Computed values

PBEsol run on Ta2CuGa3 [P63/mmc], (11-20) surface finished: electron work function = 4.52 eV
r2SCAN+rVV10 run on Zr5In3Si [P63/mcm], (11-20) surface finished: electron work function = 4.24 eV
r2SCAN+rVV10 run on Hf4GaP [P4/mcc], (112) surface finished: electron work function = 3.71 eV
r2SCAN run on Hf4TaOs5 (110) [No. 123] finished: electron work function = 4.62 eV
r2SCAN run on Ca2Rh3Si5 (20-1) [No. 15] finished: electron work function = 3.96 eV
r2SCAN run on A15 Mo3Ga (310) finished: electron work function = 4.39 eV
r2SCAN run on YNiAl2 (010) [No. 63], non-spin-polarized finished: electron work function = 2.66 eV
r2SCAN run on Gd2Pd2In (100) [No. 127] finished: electron work function = 3.83 eV
r2SCAN run on Ni3ZnB2 (11-3) [No. 12], non-spin-polarized finished: electron work function = 5.08 eV
r2SCAN run on FeRh4Si2 (100) [No. 62] finished: electron work function = 4.38 eV
r2SCAN+rVV10 run on ZrAsTe (011) [No. 71] finished: electron work function = 5.12 eV
r2SCAN run on epsilon-titanium monoxide (10-11) finished: electron work function = 3.46 eV [lab value: TiO (phase not stated): work function 4.7 eV (photoemission spectroscopy)]
r2SCAN run on Sc2RuZn3 [R-3m], (02-21) surface finished: electron work function = 3.75 eV
r2SCAN run on Rh2SnAs [P21/c], (111) surface finished: electron work function = 4.65 eV
r2SCAN run on Ni2Ga3Ge (11-20) [No. 160], non-spin-polarized finished: electron work function = 4.66 eV
r2SCAN run on HfTiSb [Pnma], (101) surface finished: electron work function = 3.81 eV
r2SCAN+rVV10 run on Sc3GaO (110) [No. 221] finished: electron work function = 2.94 eV
r2SCAN run on Mn2Pt5Zn (201) [No. 55] finished: electron work function = 4.98 eV
r2SCAN run on Nb6AlSn (321) [No. 200] finished: electron work function = 3.91 eV
PBEsol run on Sc2TiPt3 [P4/mmm], (103) surface finished: electron work function = 3.81 eV
r2SCAN run on Sc3Si [P42/n], (201) surface finished: electron work function = 3.16 eV
r2SCAN run on LuPd3 (111) [No. 221] finished: electron work function = 4.22 eV
r2SCAN run on Nb4MoSn2Si (321) [No. 140] finished: electron work function = 4.32 eV
r2SCAN run on CaNi2SiP (112) [No. 129], non-spin-polarized finished: electron work function = 3.92 eV